Calculated properties

PH3 oxidative addition at Rh(Me-amd)(CO) forming RhH(Me-amd)(PH2)(CO) in the gas phase, Me-amd: N,N'-dimethylacetamidinate / ωB97X-D3(BJ) / Hirshfeld charge of Rh in the first reactant: 0.21 e / second reactant's reacting P–H bond length: 1.42 Å / Mayer bond order (MBO) of the reactive P–H bond in the second reactant: 0.98 / Hirshfeld charge of the phosphorus atom in the second reactant: 0.02 e